{"formula": "trigonal HfIr3B4", "sg": "P-3, trigonal", "case": "neutral vacancy on the iridium sublattice (V_Ir), pure-element reservoirs, 48-atom supercell", "xc": "r2SCAN+SOC", "remark": "doubtful: it includes the strain energy of another functional's geometry", "formation energy [eV]": 2.3}
{"formula": "tetragonal Ta3Mo2", "sg": "P4/mmm, tetragonal", "case": "neutral vacancy on the molybdenum sublattice (V_Mo) (site 2 of 2), in the tantalum-rich limit, using a cell of 40 atoms", "xc": "r2SCAN+D3(BJ)", "formation energy [eV]": 3.1}
{"formula": "WB4", "sg": "P63/mmc", "case": "neutral W vacancy, 40-atom cell, W-rich", "xc": "r2SCAN", "formation energy [eV]": 6.0}
{"formula": "4H-silicon carbide", "case": "neutral cobalt in an interstitial position (Co_i), pure-element reservoirs, 72-atom supercell", "xc": "r2SCAN+rVV10", "formation energy [eV]": 5.4}
{"formula": "tetragonal Ti5Si3 (pentatitanium trisilicide)", "sg": "I4/mcm, tetragonal", "case": "neutral boron in an interstitial position (B_i), in the silicon-rich limit, using a cell of 32 atoms", "xc": "HSE06", "remark": "doubtful: it includes the strain energy of another functional's geometry", "formation energy [eV]": 0.4}
{"formula": "tetragonal Sr2Pt3PdAl4", "sg": "P-4m2, tetragonal", "case": "neutral platinum-on-aluminum antisite (Pt_Al) (site 2 of 3), pure-element reservoirs, 30-atom supercell", "xc": "HSE06", "remark": "doubtful: it includes the strain energy of another functional's geometry", "formation energy [eV]": 0.7}
{"formula": "rhombohedral Zr2IrCo", "sg": "R-3m, rhombohedral", "case": "neutral cobalt-on-zirconium antisite (Co_Zr), pure-element reservoirs, 32-atom supercell", "xc": "SevenNet-l3i5 (machine-learned potential)", "formation energy [eV]": 1.1}
{"formula": "tetragonal BaPt2P2", "sg": "I4/mmm, tetragonal", "case": "neutral vacancy on the barium sublattice (V_Ba), pure-element reservoirs, 25-atom supercell", "xc": "HSE06", "remark": "doubtful: it includes the strain energy of another functional's geometry", "formation energy [eV]": 3.8}
{"formula": "cubic Cs2NaAsBr6", "sg": "Fm-3m, cubic", "case": "neutral vacancy on the cesium sublattice (V_Cs), pure-element reservoirs, 30-atom supercell", "xc": "PBEsol", "formation energy [eV]": 4.8}
{"formula": "cubic NiGe2 (nickel digermanide)", "sg": "Fm-3m, cubic", "case": "neutral carbon in an interstitial position (C_i), in the nickel-rich limit, using a cell of 24 atoms", "xc": "LAK", "remark": "doubtful: it includes the strain energy of another functional's geometry", "formation energy [eV]": 4.7}
{"formula": "BaLaTi2O5", "sg": "P4/mmm", "case": "neutral La interstitial, 36-atom cell, from the pure elements", "xc": "r2SCAN+SOC", "remark": "doubtful: it includes the strain energy of another functional's geometry", "formation energy [eV]": 8.1}
{"formula": "tetragonal ScRhCuSi2", "sg": "I-4m2, tetragonal", "case": "neutral silicon-on-rhodium antisite (Si_Rh), pure-element reservoirs, 25-atom supercell", "xc": "r2SCAN+rVV10", "formation energy [eV]": 2.0}